Simulation summary

Task: estimate the GGA-PBE result for In2Ag3Ge2 in C2/m.
Answer: energy of formation 0.12 eV/atom

Q: What does MACE-MPA-0 (machine-learned potential) give for the sodium lithium niobium oxide NaLiNb<sub>2</sub>O<sub>6</sub> in No. 65?
A: The energy of formation is -2.55 eV/atom.